PET-OMAD-S (machine-learned potential) gives GeInN2Ti4 [P-6m2, #187] a formation energy per atom of -1.31 eV atom⁻¹.
LDA predicts that Al2CrIr [Fm-3m, #225] (remark: doubtful: it includes the strain energy of another functional's geometry) has a formation energy per atom of -0.48 eV atom⁻¹.
r²SCAN gives Ag3Cu4 [R-3m, #166] a formation energy per atom of 0.11 eV atom⁻¹.
r2SCAN-L gives Au2CNV4 [P-3m1, #164] (remark: doubtful: it includes the strain energy of another functional's geometry) a formation energy per atom of -0.55 eV atom⁻¹.
AM05 predicts that ordered Zn0.5Cd0.5SnO3 [R3, #146] (remark: doubtful: it includes the strain energy of another functional's geometry) has a formation energy per atom of -1.42 eV atom⁻¹.
revTPSS gives Fe2S4V [Pm, #6] (remark: doubtful: it includes the strain energy of another functional's geometry) a formation energy per atom of -0.57 eV atom⁻¹.
HSE predicts that Ba2Ag [P-3m1] (remark: doubtful: it includes the strain energy of another functional's geometry) has a formation energy per atom of -0.11 eV atom⁻¹.
GAM gives HfPZnZr2 [Cmc21, #36] (remark: doubtful: it relaxed to a cell whose proportions differ from the given one's by over 8%) a formation energy per atom of -0.40 eV atom⁻¹.
r²SCAN predicts that Mg3Se2Te [Cc, #9] has a formation energy per atom of -1.32 eV atom⁻¹.
HSE predicts that M-type lutetium tantalate has a formation energy per atom of -3.38 eV atom⁻¹.
GGA-PBEsol gives Ag2HfS2Te [C2/m, #12] a formation energy per atom of -0.66 eV atom⁻¹.
LDA gives Te2V3 [I4/mmm, #139] (remark: doubtful: it includes the strain energy of another functional's geometry) a formation energy per atom of -0.19 eV atom⁻¹.